1. SiO₂ in Ia3̄d, ε_biax = +0.75% in the (111) plane: DFT-PBEsol lowest q = 0 optical phonon frequency ν_opt (minus sign if imaginary) 25.45 1/cm, average high-frequency dielectric constant 2.052, long-wavelength index of refraction (isotropic average) 1.432, optical anisotropy Δn (n_e − n_o) -0.004; vs observed: unstrained SiO2 (amorphous): electronic permittivity 2.25; unstrained SiO2 (amorphous, fused silica glass): refractive index 1.458 (at 589 nm); unstrained SiO2 (quartz, P3121): size of the birefringence 0.009 (approximate value)
2. Ba2CdPBi in Cmc21: DFT-r2SCAN (remark: doubtful: this method may have relaxed the cell to another structure than the given one) m_e* 0.57 m_e
3. 1T-VS₂ in P3̄m1, ε_biax = -1.5% in the (101̄0) plane: r²SCAN+D3(BJ) length of lattice vector c 5.692 Å, density ρ 3.885 g/cm³, nearest-neighbor distance averaged over all atoms 2.325 Å, shortest V–X distance (X in the first shell) 2.325 Å, longest V–neighbour distance in the first coordination sphere 2.337 Å, ε_⊥ (normal to the (101̄0) plane) 0.398 %; vs observed: unstrained VS2 (octahedral, P-3m1): a = 3.29, c = 5.66 Å (metal-rich sample)
4. CdHg₃Zn₄Se₈ in P3m1, ε_biax = +1.6% in the (101̄0) plane: Hartree-Fock total energy per atom referenced to zero strain 4.173 meV atom⁻¹, avg. in-plane stress (+ = tension) 1.478 GPa